Calculated properties

Compound  Space group  System  Functional  Remark  Result
Zr4NiGe  I422  substitutional Sb impurity at the Ge site, 1 in every 4 substituted  TM  -  density of states within about 0.4 eV of the Fermi energy 1.138 states/eV per atom
YbZn2As2  P-3m1  neutral As vacancy, 30-atom cell  rSCAN  doubtful  density of states within about 0.4 eV of the Fermi energy 0.153 states/eV per atom
Ba4SrGaAl5  P-6m2  -  HSE03  -  density of states within about 0.4 eV of the Fermi energy 0.583 states/eV per atom
MgTi3C  Pm-3m  substitutional Pb impurity at the Mg site, 1 in every 7 substituted  PBEsol  -  density of states within about 0.4 eV of the Fermi energy 0.628 states/eV per atom
TiAl3-type Pd3In  I4/mmm  Pb substituting for Pd (site 2 of 2), 1 in 24  HSE12s  -  density of states within about 0.4 eV of the Fermi energy 0.281 states/eV per atom
D022 TiAl3  -  substitutional Mo impurity at the Al site (site 2 of 2), 1 in every 27 substituted  r2SCAN+SOC  -  density of states within about 0.4 eV of the Fermi energy 0.466 states/eV per atom
AgGa6  P4/mmm  neutral vacant Ga site (12-fold site), 28-site supercell  HSE06  -  density of states within about 0.4 eV of the Fermi energy 0.330 states/eV per atom
alpha-TiCr2  -  -  LDA  -  density of states within about 0.4 eV of the Fermi energy 0.660 states/eV per atom
La2FeRhGe4  Pm  -  PBEsol  -  density of states within about 0.4 eV of the Fermi energy 0.538 states/eV per atom
Nb5Si3  Fmmm  substitutional Li impurity at the Si site (site 2 of 3), 1 in every 12 substituted  r2SCAN+rVV10  -  density of states within about 0.4 eV of the Fermi energy 0.348 states/eV per atom
NbIr3  Pm-3m  substitutional Ag impurity at the Nb site, 25% Ag substitution  BEEF-vdW  -  density of states within about 0.4 eV of the Fermi energy 0.763 states/eV per atom
3R-NbSe2  -  substitutional Ta impurity at the Nb site, 25% Ta substitution  rVV10  doubtful: the cells may differ in a second way, such as a distortion that only some of them made, so their differences needn't come from the stated change  density of states within about 0.4 eV of the Fermi energy 0.714 states/eV per atom
L10 CoPt  P4/mmm  substitutional Be impurity at the Pt site, 1 in every 16 substituted  HISS  doubtful: it relaxed to a cell whose proportions differ from the given one's by over 8%  density of states within about 0.4 eV of the Fermi energy 0.257 states/eV per atom; electron spin polarization in an energy window around E_F -31.54 %; net spin magnetic moment per cell 41.53 μ_B; largest local magnetic moment (spin contribution) 2.524 μ_B
Ti4N  Pm-3m  -  PBEsol  -  density of states within about 0.4 eV of the Fermi energy 0.984 states/eV per atom; shear modulus (VRH average) 90.53 GPa; Young's modulus (Voigt–Reuss–Hill average) 230.8 GPa; elastic stiffness constant C11 282.1 GPa; elastic stiffness constant C12 114.7 GPa; elastic stiffness constant C44 95.41 GPa
ZrNi4Cu  F-43m  neutral vacant Ni site, 24-site supercell  HSE06  -  density of states within about 0.4 eV of the Fermi energy 0.427 states/eV per atom
Pd2Te3  R-3  neutral Pd vacancy (8-fold site), 40-atom cell  HSE06  -  density of states within about 0.4 eV of the Fermi energy 0.409 states/eV per atom